DFT results

Calculations on the CrOF2 + O⁺ + 2e⁻ channel in the electron ionization of gas-phase CrO2F2 with PBE0-D3(BJ)//ωB97X-D3(BJ) (remark: not checked against measurements; the double hybrid and the other functionals disagree) yield a thermochemical onset at 0 K of 17.42 eV.

Calculations on a vacuum-separated Hf0.5Zr0.5O2 (001) slab containing 6 cation planes and constructed from the antipolar orthorhombic structure (space group Pbca) ((hkl) in the 10.0 × 5.2 × 5.1 Å cell setting, Hf/Zr ordered in alternate planes, in-plane εxx = εyy = +1.5%, no adsorbates) with r²SCAN+rVV10 (remark: not checked against measurements) yield an avg. bond length (cation layer no. 1 from the surface, top/bottom avg.) of 2.059 Å, an avg. bond length (cation layer no. 2 from the surface, top/bottom avg.) of 2.153 Å and an avg. bond length (cation layer no. 3 from the surface, top/bottom avg.) of 2.151 Å.

With detailed balance with unit sticking on r²SCAN+rVV10//rev-vdW-DF2, we obtain for Nb(CH3)3Cl2 adspecies on the Si termination of NbSi2(10-12) (remark: the same calculation in rev-vdW-DF2 missed its lab check on binding energies) a log10 of the rate constant for desorption in s⁻¹ at 200 °C of 4.4, a log10 of the rate constant for desorption in s⁻¹ at 300 °C of 7.4 and a log10 of the rate constant for desorption in s⁻¹ at 400 °C of 9.4.

Calculations on the reaction C4H7O2* + H* → nPrCOOH at a full inhibitor layer of butanoic acid (bound by nPrCOOH + OH* → C4H7O2* + H2O; 3.4 per nm²) on amorphous SiO2 with 4.1 OH per nm² (1.45 nm² cell) with rev-vdW-DF2//r²SCAN+rVV10 (remark: r2SCAN+rVV10 missed its lab check on layers' densities and losses; one patch of a glass that a learned potential made; the slab has a lower form) yield an E_rxn, separated final state of 1.42 eV.

With r²SCAN+rVV10, we obtain for rutile TiO2 with 2 Sc for Ti and 1 O vacancy in 8 formula units (lowest arrangement found, (001) film at 0% biaxial strain, space group Imm2) (remark: not checked against measurements) a proportion of the valence band edge derived from oxygen states of 0.99, a fractional contribution of titanium to the conduction band edge of 0.90 and a fractional contribution of oxygen to the conduction band edge of 0.08.

With rev-vdW-DF2, we obtain for scission of CH2NC(CH3)NCH* into CH2NC(CH3)NC* and H* on the (100) face of the δ phase of Ni2Si terminated by Ni (axes b < a < c) (remark: not checked against measurements) an energy change of the surface reaction, each species adsorbed on its own of 0.24 eV.

With rev-vdW-DF2, we obtain for Co(PF3)4 adspecies on the Si termination of CoSi2(111) (remark: the surface itself rearranges) a nearest-neighbour Co_ads–Si_surf distance of 2.61 Å, a maximum Co-P bond length within the adsorbate of 2.10 Å and a maximum F-P bond length within the adsorbate of 1.59 Å.

With PBE0-D3(BJ)//ωB97X-D3(BJ), we obtain for the gas-phase dissociation Ta(O)Me → TaO + CH3 (remark: not checked against measurements) a bond dissociation energy (BDE) at 0 K of 2.76 eV.

With r²SCAN+rVV10//rev-vdW-DF2, we obtain for cyclo[CH(SiI2)CHCHCHCH] adsorbed on Ni/Si-terminated NiSi(111) (remark: the same calculation in rev-vdW-DF2 missed its lab check) an E_form using HI, SiH4, CH4 and H2 gases as references of 2.23 eV.

With DFT (PBEsol), we obtain for an N atom in an interstitial site of the asymmetric 70° (10 -6 -4 1)/(8 -6 -2 -9) GB in hcp Ru (site ranked 118 of 130 by stability with a machine-learned interatomic potential (1 = most stable), 0.99 solute atoms/nm²) (remark: not checked against measurements) a segregation energy E_seg, referenced to the lowest-energy site in bulk Ru (negative means segregation is favorable) of -0.03 eV.

With PBEsol (partly with r²SCAN force constants) + T-matrix and Boltzmann transport, we obtain for K on C's site in 3C-SiC [F-43m] (charge +3, no free-carrier scattering, 1e20 defects/cm³) (remark: the same calculation in r2SCAN missed its lab check on dopants that give free carriers; the defect's scattering is probably a little low; may not be converged in the phonon mesh; from a small supercell, whose images affect the defect strongly) a suppression of the phonon thermal conductivity at 300 K of 61 % and an extra thermal resistivity at T = 300 K of 3.2 m K/kW.

Calculations on the elementary step RhCl(PF3)2* + B* → Rh(PF3)2* + BCl* on Rh(211) with optB88-vdW//rev-vdW-DF2 (remark: this method puts whole depositions too far uphill; a bond is so stretched that an adsorbate may be little more than its pieces) yield an energy change of the surface reaction, each species adsorbed on its own of -0.09 eV.